Task: estimate the HSE result for a vacancy–chlorine defect pair (V$_{\mathrm{O}}$–Cl$_{\mathrm{O}}$) in monoclinic zirconia (space group P2$_1$/c) (charge +2, spin 1/2, on the O site with 3 Zr at a mean 2.09 Å and the O site with 3 Zr at a mean 2.09 Å, about C1 symmetry, nucleus: Zr with 5 O at 2.02 to 2.14 Å and 1 Cl at 2.43 Å, 3.61 Å from the atom with the most spin) (remark: hardly checked against measurements for such a metal; much of the isotropic part may be the PAW potential's error; the isotropic part is numerically unsure by about 3 MHz; the orbital term is left out, and may be large; the isotropic part lacks core polarization).
Answer: ⁹¹Zr principal hyperfine coupling constant of smallest magnitude 0.65 MHz, zirconium-91 principal hyperfine coupling (intermediate in magnitude) 6.56 MHz and ⁹¹Zr principal hyperfine coupling constant of largest magnitude -16.2 MHz